First-principles data

Ti on Hf's site in monoclinic HfO2 [P21/c] (net spin 1 μB at charge -1 and 2 μB at charge -2) was studied in DD-r²SCAN (remark: the host also self-traps holes; such values missed their lab check), where its PL band width W(0 K) for hole capture by the -2 state equals 0.58 eV.
the gas-phase reaction AlH3(OH2) → AlH3 + H2O was studied in a collision-limit estimate on PBE0-D3(BJ) (remark: not checked against measurements), where its log10(k∞,max/s⁻¹) at 200 °C equals 7.4, its log10(k∞,max/s⁻¹) at 300 °C equals 8.9 and its log10(k∞,max/s⁻¹) at 400 °C equals 9.9.
An In atom (bonded to 5 O; 3.13 Å from the defect) at interstitial H (charge -1; as a hydroxyl; nearest metals Ga at 2.3 Å, In at 2.6 Å, Zn at 3.0 Å, Ga at 3.1 Å and In at 3.1 Å) in low-density a-InGaZnO4 model with ρ = 4.75 g·cm⁻³ was studied in LAK on r²SCAN geometries (remark: such values missed their lab check, which had only other elements; a learned potential made the glass; metals trap two of the electrons, and in HSE06 such forms are almost never as stable as charge +1), where its ¹¹⁵In C_Q equals 203 MHz.
The F–vacancy complex (F_O–Va_Hf) in ordered Hf0.5Zr0.5O2 [Pc] (ordered phase of the alloy, minimum-energy defect configuration at each q) was studied in HSE (remark: not checked against measurements), where its change in charged-state formation energy at E_F = VBM, q = -3, hydrostatic ΔV/V = -1.5% equals 139 meV, its change in charged-state formation energy at E_F = VBM, q = -3, hydrostatic ΔV/V = +1.5% equals -146 meV, its ΔE_form (-2% biaxial strain, (001) plane, q = -3, E_F at VBM) equals 27 meV, its ΔE_form (+2% biaxial strain, (001) plane, q = -3, E_F at VBM) equals -186 meV, its ΔE_f (q = -3, E_F = E_VBM) at -1% strain under uniaxial stress along [100] equals -39 meV and its ΔE_f (q = -3, E_F = E_VBM) at +1% strain under uniaxial stress along [100] equals 24 meV.